Crystal & Case & Theory & Remark & Result \\
\hline
Si(100)-(2×1):F with F–Si–Si–F dimers & surface Si atom (bonded to 3 Si, and to C of the adsorbate; 1.5 Å below the adsorbate-free surface's top heavy atom) beside reacted GaEt3 (split into C4H10FGa (with F from the slab, with no bond to the surface) and C2H5 (on Si)), at a coverage of 0.85/nm² & r2SCAN ΔSCF on r2SCAN+rVV10 geometries & its lab check passed, but had no case like this; other products may be lower & Si 2p3/2 core ionization energy (relative to the vacuum level of the surface with no adsorbate, calibrated using one experimental peak) 105.64 eV; XPS chemical shift of Si 2p3/2 from the substrate component 0.10 eV; initial-state contribution to the Si 2p3/2 core-level shift relative to the substrate peak -0.14 eV; Si 2p3/2 final-state shift vs. the substrate line 0.24 eV \\
am-SiO₂ with a surface OH concentration of 4.1 per nm² & surface Si atom (bonded to 3 O, and to O of the adsorbate; 1.8 Å below the adsorbate-free surface's top heavy atom) beside the adsorbed product of the step OH* + MeSO3H → O3SMe* + H2O, at a coverage of 0.69/nm² & PBEsol ΔSCF on r2SCAN+rVV10 geometries & its lab check passed, but had no case like this; one small patch, and a learned potential made the glass; the surface is metastable, as it has a lower form; the product may have lower forms & Si 2p3/2 core ionization energy (relative to the vacuum level of the surface with no adsorbate, calibrated using one experimental peak) 109.07 eV; XPS chemical shift of Si 2p3/2 from the substrate component 0.48 eV \\